Q: What does r2SCAN meta-GGA give for ZnAuSc (No. 189)?
A: The ⟨V<sub>Bader</sub>⟩(Sc) is 11.3 Å3, the ⟨V<sub>Bader</sub>⟩(Au) is 26.6 Å3 and the ⟨V<sub>Bader</sub>⟩(Zn) is 16.3 Å3.

Q: What does HSE06 hybrid DFT give for CrCa<sub>2</sub>H<sub>6</sub> (No. 225)?
A: The theoretical direct gap E<sub>g</sub>^dir is 0.65 eV.

Task: estimate the r²SCAN + SOC result for Rb2Ac2ZrS6 (C2/m).
Answer: r2SCAN E<sub>g</sub> w/ SOC 2.64 eV

Q: What does r²SCAN+rVV10 give for Na2Sr2USe6 (C2/m)?
A: The theoretical energy gap is 0.8 eV.

Task: estimate the r2SCAN meta-GGA result for NbVP (Pnma).
Answer: bulk modulus 227 GPa

Q: What does r²SCAN+rVV10 shifted to the HSE06 gap give for CdBiCl (No. 8)?
A: The refractive index extrapolated to infinite wavelength is 3.03, the electronic dielectric constant is 9.21, the n at 589 nm is 3.27, the optical anisotropy Δn in the long-wavelength limit is 0.305, the Δn at 589 nm is 0.664 and the direct absorption edge (α = 1 μm⁻¹) is 1.13 eV.

Q: What does r²SCAN+U give for Mn<sub>2</sub>CuAc<sub>3</sub>O<sub>9</sub> (No. 164)?
A: The mean net atomic charge of Cu from Bader analysis is 1.09 e, the mean net atomic charge of Mn from Bader analysis is 1.89 e, the mean net atomic charge of Ac from Bader analysis is 2.29 e and the mean net atomic charge of O from Bader analysis is -1.31 e.

Task: estimate the r²SCAN+rVV10 result for RbAl(NH2)4 (P4/n).
Answer: H 1s orbital occupancy per atom 0.4 and normalized first moment of the occupied H 1s projected density of states about the VBM -5.90 eV

Q: What does r2SCAN meta-GGA give for PtMg<sub>2</sub>Sr<sub>2</sub> (No. 15)?
A: The spectral width of the hyperbolic regime is 0.00 eV and the average interband dielectric loss factor ε″ over the 800–2500 nm band is 35.

Q: What does HSE06 hybrid DFT give for C<sub>8</sub>H<sub>6</sub>N<sub>6</sub>NiZn (No. 15)?
A: The theoretical direct gap E<sub>g</sub>^dir is 5.23 eV and the theoretical E<sub>g</sub> (with SOC) is 5.19 eV.

Task: estimate the r²SCAN+rVV10 result for Bi<sub>2</sub>Y<sub>4</sub>AsTe (No. 10).
Answer: Y 4d orbital occupancy per atom 2.0, Bi 6s orbital occupancy per atom 1.6, DOS-weighted average of E − E<sub>F</sub> over occupied Bi 6s states -11.24 eV, Bi 6p orbital occupancy per atom 3.9, DOS-weighted average of E − E<sub>F</sub> over occupied Bi 6p states -2.66 eV and As 4s orbital occupancy per atom 1.5

Task: estimate the r2SCAN meta-GGA result for SrCaPdSi3 (Fmmm).
Answer: reflectance (λ = 450 nm) 37 %, reflectance (λ = 550 nm) 36 %, reflectance (λ = 633 nm) 41 % and reflectance (λ = 650 nm) 41 %